DFT results

Q: What does r²SCAN give for Sc$_3$Te$_2$Se$_2$ in C2/m, no. 12?
A: The E$_f$ is -1.71 eV/atom.

Q: What does r²SCAN give for CrPt$_2$Ni in P4/mmm, no. 123?
A: The E$_f$ is -0.29 eV/atom.

Q: What does HSE give for PdGeS2Se in C2/m (remark: doubtful: it includes the strain energy of another functional's geometry)?
A: The E$_f$ is -0.45 eV/atom.

Task: estimate the HSE result for Ti$_4$CrN$_5$ in R$\bar{3}$m, no. 166.
Answer: E$_f$ -1.61 eV/atom

Task: estimate the GGA-PBEsol result for Ti$_5$Ru$_4$Zn in P4/mmm, no. 123.
Answer: E$_f$ -0.65 eV/atom

Task: estimate the LDA result for Au5AgZn4 in P4/mmm (remark: doubtful: it includes the strain energy of another functional's geometry).
Answer: E$_f$ -0.20 eV/atom

Task: estimate the r²SCAN result for Pd4Pt4SiGe3 in I4mm.
Answer: E$_f$ -0.51 eV/atom

Task: estimate the HSE result for Ag$_4$Al$_5$ in P$\bar{1}$, no. 2 (remark: doubtful: it includes the strain energy of another functional's geometry).
Answer: E$_f$ -0.02 eV/atom

Q: What does GGA-PBEsol give for HfZr$_3$Pd$_4$Cu$_4$In$_4$ in P$\bar{4}$3m, no. 215?
A: The E$_f$ is -0.50 eV/atom.

Q: What does r²SCAN give for PbSnTe$_2$ in R3m, no. 160?
A: The E$_f$ is -0.34 eV/atom.

Q: What does PET-OMAD-S (machine-learned potential) give for MgPd$_2$ in Pnma, no. 62?
A: The E$_f$ is -0.57 eV/atom.

Q: What does r2SCAN+D3(BJ)-ATM give for Ca2AlBiO6 in P21/c?
A: The E$_f$ is -2.56 eV/atom.

Task: estimate the LDA result for In$_3$Al$_2$Ga$_2$P$_2$As$_5$ in Cm, no. 8 (remark: doubtful: it includes the strain energy of another functional's geometry).
Answer: E$_f$ -0.31 eV/atom

Q: What does r2SCAN+SOC give for Rh3In4 in R-3m (remark: doubtful: it includes the strain energy of another functional's geometry)?
A: The E$_f$ is -0.49 eV/atom.

Q: What does RPA@r2SCAN give for Mg$_3$ZnC$_4$N$_8$ in R$\bar{3}$m, no. 166?
A: The E$_f$ is -0.50 eV/atom.

Q: What does r²SCAN give for Ti$_2$MoGe$_2$Si$_4$ in C222, no. 21?
A: The E$_f$ is -0.42 eV/atom.